Within r²SCAN+U, CaFe5O8 (I-4m2) is found to have a magnetization M of 1.14 Bohr magnetons per atom.
SnMgP<sub>2</sub> (Cc) was studied in r²SCANh, where its magnetization M equals 0.00 Bohr magnetons per atom.
Gd<sub>4</sub>LiO<sub>2</sub>N<sub>3</sub> (P3m1) was studied in DFT-r2SCAN, where its magnetization M equals 2.80 Bohr magnetons per atom.
Within r²SCAN+rVV10, CdBiO<sub>2</sub>I (Cc) is found to have a magnetization M of 0.00 Bohr magnetons per atom.
Within DFT-PBE, ZnN<sub>2</sub>H<sub>4</sub> (I-42d) is found to have a magnetization M of 0.00 Bohr magnetons per atom.
PbPd<sub>2</sub>Tm (Fm-3m) was studied in DFT-PBE (remark: 4f moments left out), where its magnetization M equals 0.00 Bohr magnetons per atom.
PbSe (R-3) was studied in r²SCAN+rVV10, where its magnetization M equals 0.00 Bohr magnetons per atom.
Within DFT-PBE, GaTa4Se8 (F-43m) is found to have a magnetization M of 0.00 Bohr magnetons per atom.
Within r²SCAN+U, Co<sub>2</sub>SrTeO<sub>6</sub> (P-31c) is found to have a magnetization M of 0.00 Bohr magnetons per atom.
antifluorite K<sub>2</sub>S was studied in DFT-PBE, where its magnetization M equals 0.00 Bohr magnetons per atom.
Within r²SCAN+rVV10, Gd<sub>3</sub>NCl<sub>6</sub> (Cm) (remark: the magnetic order is undecided) is found to have a magnetization M of 0.70 Bohr magnetons per atom.
MnCaS<sub>2</sub> (R-3m) was studied in DFT-r2SCAN, where its magnetization M equals 0.00 Bohr magnetons per atom.
Li4SmTl3 (Cc) was studied in DFT-r2SCAN (remark: 4f moments left out), where its magnetization M equals 0.00 Bohr magnetons per atom.
Within DFT-r2SCAN, Nb2ReAu2 (I4/mmm) is found to have a magnetization M of 0.00 Bohr magnetons per atom.
Within DFT-PBE, Fe<sub>4</sub>Y (I4/mmm) is found to have a magnetization M of 0.00 Bohr magnetons per atom.
PbCs<sub>3</sub>O<sub>3</sub>I (P6<sub>3</sub>/m) was studied in DFT-r2SCAN, where its magnetization M equals 0.00 Bohr magnetons per atom.